r2SCAN+rVV10 on rev-vdW-DF2 geometries predicts that an ordered monolayer of the alcohol C4H10O (R-OH → RO* + H*, R = butyl, H* on a surface anion) on bare tetragonal SrTiO3(001), SrO-ended (remark: not checked against measurements; a small difference, which magnifies errors) has a differential reaction energy per molecule from 3.30 to 4.95 molecules/nm² (negative = favorable) of -1.2 eV.
r2SCAN+rVV10 on rev-vdW-DF2 geometries predicts that an ordered monolayer of the amine C18H39N (R-NH2 → RNH2*, R = octadecyl) on (0001) face of bare titanium (remark: not checked against measurements; r2SCAN+rVV10's magnetism here may be an artefact; a small difference, which magnifies errors; at one density or more, without spin, though the layer may be magnetic) has a differential reaction energy per molecule from 3.85 to 4.49 molecules/nm² (negative = favorable) of -2.3 eV and a differential reaction energy per molecule from 4.49 to 5.39 molecules/nm² (negative = favorable) of -1.8 eV.
rev-vdW-DF2 predicts that an ordered monolayer of the alcohol C8H18O (R-OH → RO* + ½ H2, R = octyl) on bare Al(111) (remark: not checked against measurements; a thicker slab binds a little more weakly; a small difference, which magnifies errors) has a differential reaction energy per molecule from 3.63 to 4.15 molecules/nm² (negative = favorable) of -1.4 eV and a differential reaction energy per molecule from 4.15 to 4.84 molecules/nm² (negative = favorable) of -1.2 eV.
optB88-vdW on rev-vdW-DF2 geometries gives an ordered monolayer of the sulfonic acid C18H38O3S (R-SO3H → RSO3* + H*, R = octadecyl, H* on a surface anion) on bare AlN(10-10) (remark: not checked against measurements; a small difference, which magnifies errors) a differential reaction energy per molecule from 2.59 to 3.24 molecules/nm² (negative = favorable) of -7.3 eV and a differential reaction energy per molecule from 3.24 to 4.32 molecules/nm² (negative = favorable) of -5.1 eV.
BEEF-vdW on rev-vdW-DF2 geometries predicts that an ordered monolayer of the amine C4H11N (R-NH2 → RNH2*, R = butyl) on bare θ-TaN(0001), ending in Ta (remark: not checked against measurements; the uncoated surface has a lower, rebuilt form; a small difference, which magnifies errors) has a differential reaction energy per molecule from 3.84 to 4.48 molecules/nm² (negative = favorable) of -1.4 eV and a differential reaction energy per molecule from 4.48 to 5.38 molecules/nm² (negative = favorable) of 0.3 eV.
BEEF-vdW on rev-vdW-DF2 geometries gives an ordered monolayer of the phosphonic acid C8H19O3P (R-PO(OH)2 → RPO3H* + H*, R = octyl, H* on a surface anion) on bare rutile SnO2(110) (remark: not checked against measurements; sensitive to the slab's thickness; a small difference, which magnifies errors; at one density or more, not every molecule is bonded to the surface; at one density or more, a proton has passed between the heads, so the equation gives their average form) a differential reaction energy per molecule from 3.11 to 4.66 molecules/nm² (negative = favorable) of -1.2 eV.
r2SCAN+rVV10 on rev-vdW-DF2 geometries predicts that an ordered monolayer of the carboxylic acid C7H6O2 (R-COOH → RCOO* + ½ H2, R = phenyl) on bare (110) surface of RuAl (remark: not checked against measurements; r2SCAN+rVV10's magnetism here may be an artefact; a small difference, which magnifies errors; at one density or more, a carboxylate has bent over, and binds through its carbon too; at one density or more, a ring has leant over, and binds through its carbons) has a differential reaction energy per molecule from 3.19 to 3.99 molecules/nm² (negative = favorable) of -1.0 eV.
r2SCAN+rVV10 on rev-vdW-DF2 geometries predicts that an ordered monolayer of the phosphonic acid C12H27O3P (R-PO(OH)2 → RPO3H* + ½ H2, R = dodecyl) on (111) face of bare rhodium (remark: not checked against measurements; a small difference, which magnifies errors) has a differential reaction energy per molecule from 4.02 to 4.60 molecules/nm² (negative = favorable) of -2.6 eV.
r2SCAN+rVV10 on rev-vdW-DF2 geometries predicts that an ordered monolayer of the thiol C8H18S (R-SH → RS* + ½ H2, R = octyl) on bare W(110) (remark: not checked against measurements; a small difference, which magnifies errors) has a differential reaction energy per molecule from 3.54 to 4.04 molecules/nm² (negative = favorable) of -2.6 eV.
optB88-vdW on rev-vdW-DF2 geometries predicts that an ordered monolayer of the silanetriol C4H12O3Si (O-H* + R-Si(OH)3 → O-Si(OH)2R* + H2O, R = butyl) on Si(111), with one OH on each top Si atom (remark: not checked against measurements; the silanes aren't cross-linked; a small difference, which magnifies errors) has a differential reaction energy per molecule from 3.13 to 3.91 molecules/nm² (negative = favorable) of -1.2 eV.
r2SCAN+rVV10 on rev-vdW-DF2 geometries predicts that an ordered monolayer of the amine C10H6F17N (R-NH2 → RNH2*, R = 1H,1H,2H,2H-perfluorodecyl) on bare (10-10) surface of GaN (remark: not checked against measurements; a small difference, which magnifies errors; at one density or more, protons moved, so the layer isn't quite the equation's product) has a differential reaction energy per molecule from 2.03 to 2.43 molecules/nm² (negative = favorable) of -2.7 eV and a differential reaction energy per molecule from 2.43 to 3.04 molecules/nm² (negative = favorable) of -2.8 eV.
r2SCAN+rVV10 on rev-vdW-DF2 geometries predicts that an ordered monolayer of the phosphonic acid C12H11O3P (R-PO(OH)2 → RPO3H* + H*, R = biphenyl-4-yl, H* on a surface anion) on bare TiO2(110) in the rutile structure (remark: not checked against measurements; sensitive to the slab's thickness; a small difference, which magnifies errors; at one density or more, protons moved, so the layer isn't quite the equation's product) has a differential reaction energy per molecule from 2.61 to 3.49 molecules/nm² (negative = favorable) of -2.6 eV.
r2SCAN+rVV10 on rev-vdW-DF2 geometries gives an ordered monolayer of the phosphonic acid C11H26NO3P (R-PO(OH)2 → RPO3H* + ½ H2, R = 11-aminoundecyl) on (100) face of bare copper (remark: not checked against measurements; a small difference, which magnifies errors; at one density or more, a proton has passed between the heads, so the equation gives their average form) a differential reaction energy per molecule from 4.51 to 5.26 molecules/nm² (negative = favorable) of -2.8 eV.
optB88-vdW on rev-vdW-DF2 geometries predicts that an ordered monolayer of the carboxylic acid C13H23F3O2 (R-COOH → RCOO* + ½ H2, R = 12,12,12-trifluorododecyl) on bare (100) surface of TiN (remark: not checked against measurements; a small difference, which magnifies errors) has a differential reaction energy per molecule from 3.20 to 3.74 molecules/nm² (negative = favorable) of -4.1 eV and a differential reaction energy per molecule from 3.74 to 4.48 molecules/nm² (negative = favorable) of -4.3 eV.